KNbCl6 (space group F-43m); r²SCAN+rVV10; density 2.46 g/cm³; cohesive energy 3.72 eV/atom
ScMo2AlC2 (space group P63/mmc); r2SCAN; energy of formation -0.43 eV/atom
CsLuS2 (space group #194); r2SCAN; density 5.56 g/cm³; cohesive energy 4.82 eV/atom
CsVTeO6 (space group Ima2); r2SCAN; energy of formation -1.89 eV/atom
CaSn (space group #123); r²SCAN, from the optical spectrum; plasma energy of the free electrons 6.05 eV
lautite (CuAsS) (space group Pnma); r²SCAN+D4; density 4.97 g/cm³; energy above competing phases -12 meV/atom; vs experiment: CuAsS (lautite, Pna21): density = 4.9 g/cm³
Hg5Sn2F12 (space group #2); r²SCAN+rVV10; energy of formation -2.02 eV/atom
K4Ge2SiTe6 (space group P21); r2SCAN; density 3.94 g/cm³; energy above competing phases 22 meV/atom; cohesive energy 2.98 eV/atom
CaMg4Rh6Sb6 (space group #229); r2SCAN; net moment 0.00 μB/atom
PaO2Br (space group Cmcm); r2SCAN; volume 22.1 Å³/atom
FeGa2S4 (space group P-3m1); r²SCAN, averaged at 300 K; mean hole mass 7.15 mₑ
LiMgPdGe (space group #216); r²SCAN, from the optical spectrum; plasma energy of the free electrons 6.44 eV
RbGaSb2 (space group P21/m); r²SCAN+rVV10; volume 34.6 Å³/atom
TlPbOF (space group #26); r²SCAN+rVV10; lowest optical vibration at Γ 38 cm⁻¹; highest vibration at Γ, with the longitudinal shift 550 cm⁻¹; least principal static permittivity 10.05
GaAsO4 (space group #20); HSE06; calculated least direct gap 5.50 eV; density 3.64 g/cm³; energy above competing phases -84 meV/atom; vs experiment: GaAsO4 (hexagonal, P3121): density = 4.2 g/cm³
Ga2Se2S (space group #9); r²SCAN+rVV10; calculated band gap 2.15 eV
PbBi6Te10 (space group #166); HSE06+D3; net moment 0.00 μB/atom
Lu3Si5H (space group #189); r2SCAN; energy of formation -0.57 eV/atom
La2Cu2Cd (space group #127); PBEsol; energy of formation -0.22 eV/atom
Sc3CoC4 (space group Immm); r2SCAN; density 4.55 g/cm³; energy above competing phases -50 meV/atom; cohesive energy 6.44 eV/atom; states at Fermi level 0.35 per eV per atom
RbAsF6 (space group #148); r2SCAN; volume 15.0 Å³/atom
LuPaO4 (space group #141); r2SCAN; electronic permittivity by r2SCAN 5.09
YBiTe6 (space group #38); r²SCAN+rVV10; net moment 0.00 μB/atom
Tm4RuHg2Tl (space group #123); PBEsol (remark: 4f moments left out); net moment 0.00 μB/atom
MnZn2As2 (space group P-3m1); r2SCAN; largest atomic moment 4.41 μB; magnetisation 0.00 T; lead of parallel spins over the best other order -31 meV per magnetic atom
Zn2AlAsSe2 (space group Imm2); perturbation theory for the dielectric response (r²SCAN); electronic permittivity behind the polarons 7.01
Na3SbO4 (space group P2/c); r²SCAN, of the electrons alone, at long wavelengths; birefringence 0.128; refractive index 1.736
AgSrO2 (space group #63); r²SCAN+rVV10; width of the clear window above the lowest plasmon 0.34 eV; width of the hyperbolic range of photon energy 2.19 eV; chroma C* 28; lightness L* 68; redness a* -3; yellowness b* 28
ThS (space group #194); r2SCAN; resistivity at 300 K of a square wire 8 nm wide in r2SCAN 21.4 μΩ cm
BeB2P3 (space group #44); r2SCAN; net moment 0.00 μB/atom
Ca2MgP2 (space group #62); r²SCAN+rVV10; lowest optical vibration at Γ 62 cm⁻¹; highest vibration at Γ, with the longitudinal shift 411 cm⁻¹
NaH (space group #225); DD-RSH-CAM; calculated excess of the least direct gap over the band gap by DD-RSH-CAM 1.03 eV